Calculated properties

| Compound | Space group | Case | Method | Remark | Result |
|---|---|---|---|---|---|
| an O vacancy with added S near the interface of amorphous HfO2 on amorphous In2O3 | - | 5.4 Å into the amorphous HfO2 from interface 1 | HISS | one site in one model; a nearby site is lower; a lower state of another sort isn't counted; a lower structure may be missing; not checked against measurements | binding energy (positive if bound) relative to a free S atom (charge +2 before and after) 2.29 eV; binding energy (positive if bound) relative to a free S atom (Fermi level at the CBM of amorphous In2O3) 3.83 eV |
| a perfect crystal of CsCl-type RhAl | - | pulled normal to (111) at 0 K with the lateral lattice held and no shear, in its smallest cell, which allows no slip | RPBE | not checked against measurements | ideal tensile strength (the highest normal stress) 25.5 GPa |
| ceria (CeO2) | - | Vac_O defect, overall spin moment 0 μB when the defect charge is +2, 1 μB when it is +1 | r2SCAN | depends on the cell's size; this method missed its lab check | transition level above valence band (+2/+1) 2.16 eV; transition level below conduction band (+2/+1) 0.07 eV |
| aluminum nitride (AlN) | - | N_i-Si_Al, charge -1, spin 1/2, about C1 symmetry, nucleus: N with 3 Al at 1.84 to 1.95 Å and 1 Si at 1.85 Å, 1.85 Å from the atom with the most spin | DD-PBE0 on HSE06 geometries | this charge is never the stable one; the sign means little, as η is near 1 | quadrupole coupling eQVzz/h of ¹⁴N -1.26 MHz |
| SiH3SiH2 adsorbed on the Mo(321) surface precovered with 3.6 × 10^14 N(CH3)2/cm² | - | supercell area of 1.11 nm² | rev-vdW-DF2 | this method missed its lab check on clean surfaces; an adsorbed state may be short-lived | formation energy (against SiH4(g) and H2(g)) -0.81 eV |
| niobium silicide (NbSi2) | P6222 | freestanding 1.08-nm-diameter nanowire oriented along the [2-1-10] direction, 30 atoms per unit cell, composition Nb10Si20 | PBEsol on rescaled r2SCAN geometries | this method missed its lab check on elements' work functions; partly reconstructed from the ideal cut | work function 4.33 eV |
| amorphous indium gallium oxide with an atomic In:Ga ratio of 1:1 | - | O atom (bonded to 1 In and 2 Ga at 1.87 to 2.12 Å), quenched, defect-free, sample ID 7 | HSE06 on r2SCAN geometries | such values missed their lab check; a learned potential made the glass | quadrupole coupling C_Q of ¹⁷O 4.17 MHz |
| PbTiO3(001) slab in the tetragonal P4mm phase between two O-terminated IrO2(110) contacts held at equal potential | - | 11 cation planes thick, ending in TiO2, rutile IrO2 strained to fit the film, abrupt single-domain model | HSE06 band edges on the r2SCAN+rVV10 line-up | this method missed its lab check; an electrode reconstructed; a band edge is near the Fermi level in r2SCAN+rVV10, so carriers may spill into the film | electron barrier (interface that the polarization points away from) 2.26 eV; electron barrier (interface that the polarization points toward) 1.80 eV; hole barrier (interface that the polarization points away from) 0.64 eV; hole barrier (interface that the polarization points toward) 1.10 eV |
| non-crystalline In–Ga–Zn oxide with [In]:[Ga]:[Zn] = 4:1:1 | - | O atom (bonded to 3 In; 3.97 Å from the defect) at interstitial H (charge -1; as H on metal; nearest metals Ga at 1.6 Å, In at 2.0 Å, In at 3.1 Å, In at 3.3 Å and In at 3.4 Å) | HSE06 on r2SCAN geometries | such values missed their lab check; a learned potential made the glass; usually not the lowest form at this charge; includes a lasting rearrangement of the glass | quadrupole coupling C_Q of ¹⁷O 4.84 MHz |
| a 5-atom Re cluster on Pt(111) | - | unreacted with the surface | PBEsol | the same calculation in r2SCAN+rVV10 missed its lab check | energy of the heaped or upright form less the flat-lying form -0.43 eV |
| transition state of the gas-phase protolysis Sc(Me-amd)Cp2 + HCl → ScCp2Cl + HMe-amd | - | singlet path, step 2 of 2; HMe-amd: N,N'-dimethylacetamidine, Me-amd: N,N'-dimethylacetamidinate | ωB97X-D3(BJ) | - | magnitude of the imaginary frequency 64 cm-1; total Hirshfeld charge on the first reactant's atoms 0.43 e |
| OH-terminated amorphous SiO2 (4.1 OH nm⁻²) | - | band of the Hf-O stretch of OH bonded to Hf (one mode per cell) at the reacting site after the step (O)2HfCl2* + H2O → (O)2HfCl(OH)* + HCl (earlier: HfCl4 binds at O-H and loses Cl as HCl, then the grafted group loses Cl as HCl to another O-H), 1.5 nm² surface cell | r2SCAN+rVV10 | one small patch, and a learned potential made the glass; the product may have lower forms; less sure, as it couples to atoms that were held | share of the named motion in the band 79 % |
| gas-phase ligand exchange PtH(CH3)2Cp + BH3 → PtH2(CH3)Cp + BH2CH3 | - | - | transition-state theory with Eckart tunneling on ωB97M-V//ωB97X-D3(BJ) | not checked against measurements; a lower saddle may exist | log10 of the reaction probability per collision (100 °C, high-pressure limit) -14.5; log10 of the reaction probability per collision (200 °C, high-pressure limit) -12.4; log10 of the reaction probability per collision (300 °C, high-pressure limit) -11.1; log10 of the reaction probability per collision (400 °C, high-pressure limit) -10.1 |
| short-circuited Mo(110)/ZrO2(001)/Mo(110) capacitor with a polar Pca2_1 film | - | 8 cation planes thick, bcc Mo strained to fit the film, abrupt single-domain model, polarization counted from cubic fluorite, with 1/2 O removed and 1/2 N added for each outermost cation at its top interface, polarized away from the top interface, at the interface that the polarization points away from | r2SCAN+rVV10 | not checked against measurements | distance from the film's outermost cations to the electrode's first plane 2.84 Å; buckling of the electrode's first plane 0.30 Å; Bader charge of the nearer half of the electrode 3.96 e/nm²; mean Bader charge of the film's outermost N -1.45 e; mean Bader charge of the film's outermost O -1.24 e; greatest height of the film's N beyond its outermost cations 1.60 Å |
| amorphous indium zinc oxide with an atomic In:Zn ratio of 1:1 | - | O atom (bonded to 4 In; 2.96 Å from the defect) at an O vacancy (charge 0; the missing O was bonded to 2 In and 2 Zn; nearest metals In at 1.7 Å, In at 2.0 Å, Zn at 2.1 Å, Zn at 2.5 Å and In at 3.6 Å) | r2SCAN | such values missed their lab check; a learned potential made the glass | quadrupole coupling C_Q of ¹⁷O 1.57 MHz; field-gradient asymmetry η 0.56 |
| wurtzite GaN | P63mc | K on Ga's site, charge +1, spin 3/2, about Cs symmetry, nucleus: K with 5 N at 2.36 to 3.20 Å, part of the defect, 2.36 Å from the atom with the most spin | PBEsol on HSE06 geometries | a state with opposed spins is lower; the ground state is unsure | quadrupole coupling eQVzz/h of ³⁹K -0.93 MHz; net spin on the atom (in its Voronoi cell) 0.110 electrons |
| Mo(PF3)6(ads) → Mo(PF3)5(ads) + PF3(ads) on Mo5Si3(110) with Si termination | - | - | harmonic transition-state theory on r2SCAN+rVV10//rev-vdW-DF2 | the same calculation in rev-vdW-DF2 missed its lab check on barriers | log10 of the forward rate constant in s⁻¹ (200 °C) -1.6; log10 of the forward rate constant in s⁻¹ (300 °C) 1.0; log10 of the forward rate constant in s⁻¹ (400 °C) 2.9; log10 of the backward rate constant in s⁻¹ (300 °C, per site at unit coverages) -7.4; log10 of the reaction probability per collision from the gas (300 °C) -11.9 |
| titanium aluminum carbide (Ti2AlC) | P63/mmc | Cl at a vacancy trap on the Al sublattice, Cl coordinated by 6 Ti and 6 Al, vacancy formation energy included, Cl from HCl releasing H2, removed Al referenced to elemental Al | RPBE on rescaled r2SCAN geometries | not checked against measurements | solution energy (without zero-point energy) 1.40 eV; solution energy (with zero-point energy from r2SCAN) 1.39 eV |
| Mn_n (n = 4) on O-precovered Ru(0001) (¼ ML O in hcp hollows, 2×2 periodicity) | - | not reacted with the substrate | RPBE | the same calculation in r2SCAN+rVV10 missed its lab check; a larger cell may hold a lower, longer shape; rests on an intact structure that is metastable against reacting with the surface | energy of the heaped or upright form less the flat-lying form 1.07 eV |
| zinc blende ZnS(110), unpassivated | - | etch step *SH + *SH → *S + H2S(g) (H2S forming from SH and a neighbouring SH; once the site has reacted with 2 HF), 1.22 nm² supercell | rev-vdW-DF2//r2SCAN+rVV10 | not checked against measurements; a higher saddle may lie on the way; a lower path may exist; the initial surface may have a lower form; the saddle covers only a later part of the step; the saddle may be that of another motion | activation barrier (from the start of the path) 1.38 eV |
| rutile TiO2 | - | Cr_Ti defect, charge 0, spin 1, about C2 symmetry, nucleus: Cr with 6 O at 1.76 to 2.08 Å, part of the defect and with the most spin | r2SCAN on HSE06 geometries | not checked against measurements | quadrupole coupling eQVzz/h of ⁵³Cr 27.5 MHz |
| the transition state of the gas-phase ligand exchange TiHCl3 + SiH4 → TiH2Cl2 + SiH3Cl | - | singlet path | ωB97X-D3(BJ) | - | magnitude of the imaginary frequency 243 cm-1; Ti-Si distance (additional bond between the two reactants) 2.60 Å; Ti-Si Mayer bond order (additional bond between the two reactants) 0.43; Ti-H distance (additional bond between the two reactants) 2.11 Å; Ti-H Mayer bond order (additional bond between the two reactants) 0.20; total Hirshfeld charge on the first reactant's atoms -0.10 e |
| the gas-phase silylation WO2Cl2 + SiHCl3 → WO2(SiCl3)Cl + HCl | - | - | transition-state theory with Eckart tunneling on CCSD(T)//ωB97X-D3(BJ) | not checked against measurements; its basis overbinds saddles with such heavy atoms, so the barrier is probably too low | log10 of the rate constant in cm³ molecule⁻¹ s⁻¹ (100 °C, high-pressure limit) -40.1; log10 of the rate constant in cm³ molecule⁻¹ s⁻¹ (200 °C, high-pressure limit) -34.7; log10 of the rate constant in cm³ molecule⁻¹ s⁻¹ (300 °C, high-pressure limit) -31.2; log10 of the rate constant in cm³ molecule⁻¹ s⁻¹ (400 °C, high-pressure limit) -28.7 |
| cubic Y2O3 | - | Vac_O-Al_Y, charge -1, spin 1/2, on the Y site with 6 O at a mean 2.28 Å, about C1 symmetry, nucleus: Y with 5 O at 2.15 to 2.37 Å, 3.62 Å from the atom with the most spin | HSE06 | hardly checked against measurements for such a metal; the orbital term is left out, and may be large; the isotropic part lacks core polarization | principal ⁸⁹Y hyperfine value (smallest in size) -22.7 MHz; principal ⁸⁹Y hyperfine value (middle in size) -23.5 MHz; principal ⁸⁹Y hyperfine value (largest in size) -32.1 MHz |